First-principles data

Formula  Symmetry  Case  Method  Remark  Result
TaNbWMo  -  (110)-oriented slab, approximately 9 Å thick, with Cu on the outermost Mo sites  HSE  -  average DOS within approximately ±0.2 eV of the Fermi level 0.587 states/eV per atom
CoAuCu4Sn6(10-10) surface  P-3m1  3.5 Å thick film  HSE  -  average DOS within approximately ±0.2 eV of the Fermi level 0.332 states/eV per atom; spin polarization around the Fermi energy 10.08 %
CoCrP2(010) surface  Pmc21  11.5 Å thick film  r2SCAN+rVV10  -  average DOS within approximately ±0.2 eV of the Fermi level 0.455 states/eV per atom; spin polarization around the Fermi energy -17.80 %; largest single-site spin moment (m_max) 1.827 Bohr magnetons
Sr2Ni3  -  (100) film, about 8 Å thick, with Eu for the outermost Sr  HSE  doubtful: the cells may be in different spin or electronic states, so their differences needn't come from the stated change  average DOS within approximately ±0.2 eV of the Fermi level 0.304 states/eV per atom
Ca5Pd4Ag  P4/mmm  -  HISS  -  average DOS within approximately ±0.2 eV of the Fermi level 0.281 states/eV per atom
PuSi  Pnma  (001) surface, 8.4 Å film  GGA-PBEsol  -  average DOS within approximately ±0.2 eV of the Fermi level 3.276 states/eV per atom; spin polarization around the Fermi energy 85.69 %
ScRh6Ga5(010) surface  Cmmm  12.8 Å thick film  GGA-PBEsol  -  average DOS within approximately ±0.2 eV of the Fermi level 0.381 states/eV per atom
Zr3NbAl2C2  P3m1  -  r²SCAN  -  average DOS within approximately ±0.2 eV of the Fermi level 0.365 states/eV per atom
manganese(0001) surface  P63/mmc  9.9 Å thick film  r²SCAN  -  average DOS within approximately ±0.2 eV of the Fermi level 0.968 states/eV per atom
LaPtGa2  -  (001) film, about 9 Å thick (on the ordered crystal's own axes), with In for the outermost Ga  HSE  -  average DOS within approximately ±0.2 eV of the Fermi level 0.597 states/eV per atom
V6W5Mo(001) surface  Immm  6.4 Å thick film  r²SCAN  -  average DOS within approximately ±0.2 eV of the Fermi level 1.078 states/eV per atom
Rh5Ge3  -  (100)-oriented slab, approximately 14 Å thick, with Pt on the outermost Rh sites  r²SCAN  -  average DOS within approximately ±0.2 eV of the Fermi level 0.577 states/eV per atom
YAl(001) surface  Cmcm  11.0 Å thick film  LDA  -  average DOS within approximately ±0.2 eV of the Fermi level 0.882 states/eV per atom
IrPdCuGa  F-43m  (110) surface, 4.2 Å film  optB88-vdW  -  average DOS within approximately ±0.2 eV of the Fermi level 0.814 states/eV per atom
MnPt2Cu6(100) surface  C2/m  5.3 Å thick film  r²SCAN  not the ground state  average DOS within approximately ±0.2 eV of the Fermi level 0.308 states/eV per atom; spin polarization around the Fermi energy -13.53 %; largest single-site spin moment (m_max) 4.001 Bohr magnetons
Pt2B  -  (010)-oriented slab, approximately 8 Å thick, with Ni on the outermost Pt sites  GGA-PBEsol  -  average DOS within approximately ±0.2 eV of the Fermi level 0.514 states/eV per atom